DFT results

| Compound | Space group | Theory | Shortest distance from Si to its first shell of neighbours [Å] | Longest distance from Si to its first shell of neighbours [Å] |
|---|---|---|---|---|
| Si4CSn3 | Pm | r2SCAN | 1.905 | 2.596 |
| Ti3IrSi4 | Pm | PBEsol | 2.420 | 2.718 |
| Si5C7 | Cm | r2SCAN | 1.785 | 2.769 |
| ordered Ge0.4Si0.6 | Cm | PBE | 2.364 | 2.442 |
| Pt3CoGeSi3 | Pm | r2SCAN | 2.316 | 2.745 |
| SnGe3Si2N8 | Pm | PBEsol | 1.738 | 1.805 |
| SnSi5C4Ge2 | Cm | r2SCAN | 1.858 | 2.269 |
| ZrSiC2 | Cm | PBE | 1.806 | 2.028 |
| Ti2PtNiSi4 | Pm | PBE | 2.297 | 2.900 |
| Ge2SiN4 | Cc | PBE | 1.754 | 1.786 |